Calculated properties

When V_Ga⁰ (site 3 of 3) in ordered NbGa1.5Al1.5 in P-4m2, no. 115 (32-atom cell) is calculated with DFT-r2SCAN, the average outward relaxation of the first-neighbor shell around the defect is -0.056 angstrom and the largest atomic shift in the host crystal is 0.127 angstrom.
We ran DFT-PBEsol on Pt substituting for Fe (site 4 of 4) in Fe7Co5Ni2 in P4/mmm (14.3% Pt) and found that its mean density of states in a window of roughly ±0.4 eV centred on E_F is 0.904 states/eV per atom, its spin polarisation near the Fermi level is -58.76 %, its net spin magnetization integrated over the cell is 26.8 μ_B and its maximum spin magnetic moment on a single atom is 2.795 μ_B.
We ran r²SCAN+D3(BJ)-ATM on V_Ru⁰ (next to 2 Cu, 6 Ru and 6 Ta) in CuRu4Ta3 in Pmmm, no. 47 (32-atom cell, from the pure elements) (remark: doubtful: it includes the strain energy of another functional's geometry) and found that its defect formation enthalpy ΔH_f is 2.39 eV.
We ran EV93 on Te_Br in CsGeBiBr6 in P312, no. 149 (1 in 18) and found that its net spin magnetization integrated over the cell is 0.999 μ_B and its maximum spin magnetic moment on a single atom is 0.413 μ_B.
When B5N3P2 in Imm2 is calculated with r²SCAN+rVV10, the calculated width of the largest electronic gap close to E_F is 0.302 eV and the calculated ε(lowest unoccupied) − ε(highest occupied) is 0.302 eV.
We ran r²SCAN+SOC on Zn5Zr4Ca in P4/mmm, no. 123 and found that its mean density of states in a window of roughly ±0.2 eV centred on E_F is 0.352 states/eV per atom.
When Li_Ag in AgNCO in P21/m, no. 11 (1 in 8) is calculated with r²SCAN+D3(BJ) (remark: doubtful), the unit-cell parameter b is 6.227 angstrom, the cell parameter along the c axis is 5.401 angstrom and the average distance from the dopant site to its 2 nearest neighbors is 1.989 angstrom.
We ran BEEF-vdW on V_Zn⁰ (14-fold site) in SnZn8Cu4 in C2/m, no. 12 (26-atom cell) and found that its mean density of states in a window of roughly ±0.4 eV centred on E_F is 0.294 states/eV per atom.
When NiPdCo4 in P-6m2, no. 187 is calculated with PET-OMat-S (machine-learned potential), the elastic constant C44 is 71.57 GPa, the Poisson's ratio from the Hill-averaged bulk and shear moduli is 0.289, the polycrystalline longitudinal sound velocity is 5.567 km/s, the polycrystalline transverse sound velocity is 3.032 km/s and the Debye temperature from elastic wave velocities is 443.3 K.
When the AgScSe2(010) surface in P212121, no. 19 (9.8 Å film) is calculated with DFT-HSE06, the calculated band-gap energy is 2.34 eV.
We ran DFT-PBEsol on In_Pd (next to 4 Al and 8 Pd) in AlPd6Ta in P4/mmm, no. 123 (1 in 24) and found that its substitutional energy is 0.99 eV.
We ran EAM (force field) on the Ag3Au(010) surface in C2/m, no. 12 (5.7 Å film) and found that its γ_surf is 1.11 J/m2.
When Pb_Ga (next to 2 As and 2 Sb) in ordered GaAs0.25Sb0.75 in P-4m2, no. 115 (1 in 16) is calculated with r²SCAN+rVV10 (remark: doubtful), the substitutional energy is 1.29 eV.
When the Sn2InSb(110) surface in I-42d, no. 122 (7.0 Å film) is calculated with DFT-HSE06, the calculated band-gap energy is 0.00 eV.
When ZnCaSrPAs in Cmc21, no. 36 is calculated with r²SCANh, the calculated width of the largest electronic gap close to E_F is 1.589 eV and the calculated ε(lowest unoccupied) − ε(highest occupied) is 1.589 eV.
When Mn_Fe (8-fold site) in Fe4VTi3 in P4/mmm, no. 123 (1 in 16) is calculated with DFT-r2SCAN (remark: doubtful), the substitutional energy is 0.18 eV.
When Ge_Al (next to 6 Al and 6 Ta) in Al2Ta5TiC4 in P3m1, no. 156 (1 in 8) is calculated with DFT-r2SCAN, the mean density of states in a window of roughly ±0.4 eV centred on E_F is 0.272 states/eV per atom.
We ran DFT-HSE06 on Pd4Ti2ZrSb4 in I-42m, no. 121 and found that its calculated band-gap energy is 1.05 eV.
When P_O in silver metaborate in I-42d, no. 122 (1 in 16) is calculated with N12 (remark: doubtful: it includes the strain energy of another functional's geometry), the substitutional energy is 3.37 eV.
When Co4TaZr in F-43m, no. 216 is calculated with PET-OMat-S (machine-learned potential), the mean atomic volume is 13.2 Å3/atom.
When Mg2SeI2 in P-3m1, no. 164 is calculated with PBEsol+D3(BJ), the mean atomic volume is 26.2 Å3/atom.
We ran OFR2 on Au2Nb in P6/mmm, no. 191 and found that its mean density of states in a window of roughly ±0.4 eV centred on E_F is 0.354 states/eV per atom.
When Mg substituting for Al in NiAs-type AlAs in P63/mmc (1 in 18) is calculated with DFT-HSE06 (remark: doubtful: it includes the strain energy of another functional's geometry), the substitutional energy is -0.04 eV.
We ran vdW-DF-C09 on the Cu3Ni2Pt(010) surface in Cm, no. 8 (5.2 Å film) and found that its work function is 4.57 eV.
When Ta substituting for U in Ba2UMnO6 in Fm-3m (1 in 4) is calculated with SOGGA, the net spin magnetization integrated over the cell is 19 μ_B and the maximum spin magnetic moment on a single atom is 4.078 μ_B.
We ran DFT-r2SCAN on NiVBaAs2 in I-4m2, no. 119 and found that its elastic constant C13 is 49.05 GPa, its elastic constant C33 is 92.05 GPa, its elastic constant C44 is 33.91 GPa, its maximum spin magnetic moment on a single atom is 1.564 μ_B, its Poisson's ratio from the Hill-averaged bulk and shear moduli is 0.277 and its polycrystalline longitudinal sound velocity is 4.303 km/s.
When a neutral Ta vacancy in Ti3TaSn2 in P-3m1 (54-atom cell, from the pure elements) is calculated with DFT-HSE06 (remark: doubtful: it includes the strain energy of another functional's geometry), the defect formation enthalpy ΔH_f is 1.73 eV.
When O_i⁰ in Rh4YLa2Sb3 in P-4m2, no. 115 (30-atom cell) is calculated with r²SCAN+D3(BJ)-ATM, the mean density of states in a window of roughly ±0.4 eV centred on E_F is 0.604 states/eV per atom.
When Ni_Ir in Ir3Zr5 in P63/mcm, no. 193 (1 in 12) is calculated with BEEF-vdW (remark: doubtful: it includes the strain energy of another functional's geometry), the substitutional energy is 1.31 eV.
When the FeTiSi(010) surface in Pnma, no. 62 (3.9 Å film) is calculated with DFT-HSE06 (remark: doubtful: it includes the strain energy of another functional's geometry), the γ_surf is 2.74 J/m2.
When Ga8Ni6Mg in R-3, no. 148 is calculated with SevenNet-l3i5 (machine-learned potential), the minimum optical phonon frequency ω_min at the Γ point (imaginary modes negative) is 58.18 cm⁻¹.
We ran DFT-HSE06 on Bi_Ge (3-fold site) in Co2La3Ge4 in C2/m, no. 12 (1 in 12) (remark: doubtful: it includes the strain energy of another functional's geometry) and found that its substitutional energy is 0.77 eV.